Crystal  Space group  System  Functional  Result
GeSi3O8  Pmmm  -0.5% uniaxial strain along [001]  rigid-ion Morse (force field)  elastic strain energy 0.298 meV per atom; uniaxial normal stress (compression negative) -2.236 GPa
In2PbP2  Cmcm  -0.8% uniaxial strain along [100]  PET-OMat-S (machine-learned potential)  elastic strain energy 0.456 meV per atom; uniaxial normal stress (compression negative) -0.696 GPa
14H-SiC  -  +1.6% biaxial strain in the (0001) plane, other dimensions held  Tersoff (force field)  elastic strain energy 9.605 meV per atom; half-trace of the in-plane stress tensor (compression negative) 9.204 GPa
C  -  2D form, +4.8% uniaxial strain in its plane, at right angles to a shortest lattice vector, other dimensions held  SCAN  elastic strain energy 62.19 meV per atom; uniaxial stress (tension positive) 15.64 N/m